Computed values

* Ti site occupied by La in a stack of amorphous HfO2 between two TiN(001) contacts with an extra 5.2 O per nm², 1.2 Å from the outermost atomic plane of the electrode at interface 1, coordinated by 5 N and 1 O, 8.6×10¹³ cm⁻²: PBEsol (remark: one site in one model) Bader effective charge of the La atom (negative = electrons gained) 1.97 e